{"formula": "uncovered (0001) face of titanium", "case": "surface Ti atom (bonded to 9 Ti, and to O of the adsorbate; 0.1 Å above the adsorbate-free surface's top heavy atom; one of 2 alike) beside reacted MeOH (split into CH3O (on Ti) and H (on Ti)), coverage 0.84 × 10¹⁴ cm⁻²", "xc": "PBEsol ΔSCF on r2SCAN+rVV10 geometries", "remark": "its lab check passed, but had no case like this; other products may be lower", "Ti 2p3/2 binding energy (referenced to the Fermi level, calibrated to one measured line) [eV]": 453.80, "Ti 2p3/2 CLS relative to the substrate component [eV]": 0.07}
{"formula": "clean TiN(100) slab", "case": "surface Ti atom (bonded to 5 N and H, and to B of the adsorbate; 0.1 Å below the adsorbate-free surface's top heavy atom) beside the adsorbed product of the step BH3 → BH2* + H*, coverage 0.86 × 10¹⁴ cm⁻²", "xc": "RPBE ΔSCF on r2SCAN+rVV10 geometries", "remark": "its lab check passed, but had no case like this; its calibration, in a metal, may not carry over; the product may have lower forms", "Ti 2p3/2 binding energy (referenced to the Fermi level, calibrated to one measured line) [eV]": 454.86}
{"formula": "TiN(001)/amorphous HfO2/TiN(001)", "case": "Ti atom (bonded to 5 N at 2.03 to 2.12 Å and 1 O at 2.21 Å; bonded to the added O; 4.2 Å into the electrode from the electrode's outer plane) at O on N's site (4.2 Å into the electrode from the electrode's outer plane) in a stack", "xc": "r2SCAN ΔSCF", "remark": "atoms' shifts narrowly missed their lab check; one small model of the interface; the stack has a lower, rebuilt form", "Ti 2p3/2 BE (vs. E_F, calibrated to one measured line) [eV]": 455.11, "ΔE_B(Ti 2p) relative to the electrode-interior average without the defect [eV]": -0.07}
{"formula": "bare anatase TiO2(101)", "case": "surface Ti atom (bonded to 5 O, and to N of the adsorbate; 0.7 Å below the adsorbate-free surface's top heavy atom) beside intact adsorbed benzotriazole, coverage 0.86 per nm²", "xc": "HSE06 ΔSCF on r2SCAN+rVV10 geometries", "remark": "its lab check passed, but had no case like this; its calibration, in a metal, may not carry over; less sure, as electrons probably drifted into a level that the hole pulls down; less sure for a transition metal in a compound", "Ti 2p3/2 binding energy (referenced to the vacuum level of the adsorbate-free surface, calibrated to one measured line) [eV]": 463.67}